## orthorhombic V3Si2O8 (space group Cmce), start: HSE06
spin-polarised G0W0 from HSE06 results
energy of the lowest unoccupied d state relative to the CBM (G0W0 on HSE06): 0.00 eV

## orthorhombic CoNa2GeO4 (space group Pmn2_1), start: HSE06
spin-polarised G0W0 from HSE06 results
energy of the lowest unoccupied d state relative to the CBM (G0W0 on HSE06): 2.14 eV